an adlayer of CH on Mo(321), 1.11 nm² cell | rev-vdW-DF2 | work function (0.9 per nm²) 4.38 eV | mean Bader charge per adsorbate (0.9 per nm²) -1.01 e | work function (3.6 per nm²) 4.21 eV | mean Bader charge per adsorbate (3.6 per nm²) -1.00 e | work function (5.4 per nm²) 4.09 eV | mean Bader charge per adsorbate (5.4 per nm²) -1.02 e
SiCl/NiSi2(111) adlayer system with Si termination, surface cell area 1.15 nm² | rev-vdW-DF2 | work function (0.9 per nm²) 4.97 eV | mean Bader charge per adsorbate (0.9 per nm²) -0.06 e | work function (3.5 per nm²) 4.96 eV | mean Bader charge per adsorbate (3.5 per nm²) 0.06 e | work function (5.2 per nm²) 4.97 eV | mean Bader charge per adsorbate (5.2 per nm²) 0.07 e
Cl adatom overlayer on Pt(111), surface cell area 1.29 nm² | rev-vdW-DF2 (remark: the surface itself rearranges; lies above a mixture of thinner and denser layers in rev-vdW-DF2) | work function (12.4 per nm²) 6.36 eV | mean Bader charge per adsorbate (12.4 per nm²) -0.22 e
initially bare RuAl(110), after adsorbing 12.0 O per nm², 1.00 nm² cell | rev-vdW-DF2//r2SCAN+rVV10 (remark: a rebuilt layer, which a real surface needn't reach; r2SCAN+rVV10 missed its lab check on level shifts; r2SCAN+rVV10's magnetism here may be an artefact; this coverage is unstable against its neighbours, or a lower structure was missed) | work function 5.01 eV | change in work function from the unmodified surface 0.09 eV
adlayer of Cp on Al-terminated γ-TiAl(110), surface cell area 1.83 nm² | rev-vdW-DF2 (remark: the surface itself rearranges) | work function (4.9 per nm²) 4.47 eV | mean Bader charge per adsorbate (4.9 per nm²) -1.01 e
CH3O adlayer/β-Mo2N(001) (Mo/N-terminated), surface cell area 1.08 nm² | rev-vdW-DF2 (remark: the surface itself rearranges; a forced packing, past saturation) | work function (12.0 per nm²) 3.21 eV | mean Bader charge per adsorbate (12.0 per nm²) -0.54 e | work function (13.0 per nm²) 3.14 eV | mean Bader charge per adsorbate (13.0 per nm²) -0.56 e
Ru adatom on free-standing monovacancy graphene (one C atom missing), adatom at its adsorption site, supercell with 71 sheet atoms | r2SCAN+rVV10 | work function (on the atom's side) 3.82 eV
adlayer of CH3C on the Si-terminated (111) surface of C54 TiSi2, surface cell area 1.36 nm² | rev-vdW-DF2 (remark: the surface itself rearranges; at best metastable in rev-vdW-DF2) | work function (10.3 per nm²) 3.73 eV | mean Bader charge per adsorbate (10.3 per nm²) -1.71 e